DFT results

Calculations on A15 Mo3Ga (+2.4% (110) biaxial strain, out-of-plane dimension fixed) with PBEsol yield a mean distance to the nearest neighbour of 2.561 Å, a shortest distance from Ga to its first shell of neighbours of 2.760 Å and a longest distance from Ga to its first shell of neighbours of 2.806 Å. Calculations on intermetallic Mn6GaSn (P-6m2) (ε_[0001] = +1.6%, uniaxial) with LDA yield a theoretical band gap of 0.00 eV. With PBE, we obtain for zinc blende NbN (F-43m) a density of 6.565 g/cm³, a mean distance to the nearest neighbour of 2.063 Å, a lattice constant a of 4.765 Å and a shortest distance from Nb to another atom of 2.063 Å. Measurements on NbN (fcc, Fm-3m) find a density of 8.47 g/cm³. Calculations on ordered Sc0.6In0.2Al0.2N (Cm) (fixed Sc3GaAlN5 cell) with PBEsol yield a mean distance to the nearest neighbour of 2.119 Å and a mean distance from the In site to its 6 nearest neighbours of 2.250 Å. With HSE06@PBE, we obtain for ordered Hg0.5Zn0.5S (R3m) (fixed CdZnS2 cell) a theoretical band gap of 1.45 eV. With WC, we obtain for NaCl-type InSb a density of states within about 0.2 eV of the Fermi level of 0.643 states/eV per atom and a mean Fermi velocity of 9.895 10⁵ m/s. Calculations on ordered InSb0.75P0.25 (P-43m) ([110] axis strained by +1.5%, remaining dimensions unchanged) with MACE-MPA-0+D3(BJ) (machine-learned potential) yield a lowest optical phonon at the zone centre (negative if imaginary) of 40.79 cm⁻¹. With rigid-ion Morse (force field), we obtain for ordered Mg0.5Zn0.5O (P4mm) (ε_[001] = +0.75%, uniaxial) an energy relative to the unstrained cell of 0.388 meV/atom and a uniaxial stress, positive in tension of 1.755 GPa. Calculations on Ca2AsH (P4/mmm) with PET-OMAD-S (machine-learned potential) yield a lowest optical phonon at the zone centre (negative if imaginary) of 55.57 cm⁻¹. With PET-OMat-S (machine-learned potential), we obtain for TiCrC2 (R-3m) a shear modulus (Hill average) of 164.8 GPa, a Young's modulus (Hill average) of 399.1 GPa, an elastic constant C11 of 436.5 GPa, an elastic constant C12 of 116.4 GPa, an elastic constant C13 of 132.6 GPa and an elastic constant C33 of 438.0 GPa. Calculations on Zn3SeTe2 (P3m1) with r²SCAN yield a theoretical smallest direct gap of 1.163 eV. Calculations on Hf2TiSe6 (hafnium titanium selenide) (P-3m1) (+2.4% (11-20) biaxial strain) with LDA (remark: doubtful) yield a density of states within about 0.2 eV of the Fermi level of 0.155 states/eV per atom.